Simulation summary

monoclinic (P21/c) HfO2 with Zr on 50% of the cation sites, with the dopants filling adjacent cation planes in turn, normal to the polar phase's c axis, stress-free, Hf16Zr16O64 cell
functional: GGA-PBEsol
remark: not checked against measurements
energy relative to the polar Pca21 phase: -56.6 meV per formula unit

orthorhombic antipolar HfO$_2$ (space group No. 61, Pbca) containing titanium on 18.8% of its cation sites, stress-free, one quasi-random Hf26Ti6O64 cell
functional: DFT-LDA
remark: not checked against measurements
energy relative to the polar Pca21 phase: -13.3 meV per formula unit

charge-compensated B-doped HfO$_2$, space group Pbcn (No. 60), 6.25% cation-site doping, 1.56% of O sites vacant, stress-free, one quasi-random Hf30B2O63 cell
functional: r²SCAN+rVV10
remark: not checked against measurements
energy relative to the polar Pca21 phase: 104.9 meV per formula unit

m-ZrO$_2$ (P21/c) with 12.5 cat.% Ce clustered on adjacent cation sites, stress-free, Zr28Ce4O64 cell
functional: GGA-PBEsol
remark: not checked against measurements
energy relative to the polar Pca21 phase: -26.5 meV per formula unit

P21/c Hf$_{0.5}$Zr$_{0.5}$O$_2$ with 6.25% of the cations replaced by Sb, charge-balanced by O vacancies at 1.56% site concentration, stress-free, one quasi-random Hf15Zr15Sb2O63 cell
functional: DFT-LDA
remark: not checked against measurements
energy relative to the polar Pca21 phase: -27.4 meV per formula unit

nonpolar orthorhombic Pbcn polymorph of HfO$_2$ in which Al occupies 6.25% of the metal positions and F occupies 3.12% of the anion positions, stress-free, one quasi-random Hf30Al2O62F2 cell
functional: HSE06 on r²SCAN+rVV10 geometries
remark: not checked against measurements
energy relative to the polar Pca21 phase: -23.7 meV per formula unit

monoclinic (P21/c) Hf0.5Zr0.5O2 with Sr on 3.12% of the cation sites and compensating vacancies on 1.56% of the O sites, stress-free, one quasi-random Zr16Hf15SrO63 cell
functional: HSE06 on r²SCAN+rVV10 geometries
remark: not checked against measurements
energy relative to the polar Pca21 phase: -52.4 meV per formula unit

tetragonal (P42/nmc) ZrO$_2$ co-doped with Y on 3.12% and Ga on 3.12% of the cation sites, with compensating vacancies on 1.56% of the O sites, stress-free, one quasi-random Zr30YGaO63 cell
functional: DFT-LDA
remark: the same calculation in r2SCAN+rVV10 missed its lab check
energy relative to the polar Pca21 phase: -22.1 meV per formula unit

t-phase ZrO$_2$ (P42/nmc) with 6.25% In (cation-site basis) and 1.56% compensating O vacancies (O-site basis), stress-free, one quasi-random Zr30In2O63 cell
functional: DFT-LDA
remark: the same calculation in r2SCAN+rVV10 missed its lab check
energy relative to the polar Pca21 phase: -3.7 meV per formula unit

tetragonal Hf$_{0.5}$Zr$_{0.5}$O$_2$:Ti (P42/nmc, Ti at 18.8% of cations), stress-free, one quasi-random Hf13Zr13Ti6O64 cell
functional: HSE06 on r²SCAN+rVV10 geometries
remark: the same calculation in r2SCAN+rVV10 missed its lab check; the tetragonal cell is distorted, and is tetragonal only on average
energy relative to the polar Pca21 phase: -1.1 meV per formula unit

monoclinic Hf$_{0.5}$Zr$_{0.5}$O$_2$ (P21/c) alloyed with Ga and Ta at 6.25% and 6.25% of the metal sites, respectively, stress-free, one quasi-random Hf14Zr14Ga2Ta2O64 cell
functional: r²SCAN+rVV10
remark: not checked against measurements
energy relative to the polar Pca21 phase: -35.7 meV per formula unit

tetragonal (P42/nmc) HfO$_2$ co-doped with 6.25 at.% Sc and 6.25 at.% Nb (cation basis), stress-free, one quasi-random Hf28Sc2Nb2O64 cell
functional: r²SCAN+rVV10
remark: this method missed its lab check
energy relative to the polar Pca21 phase: 69.5 meV per formula unit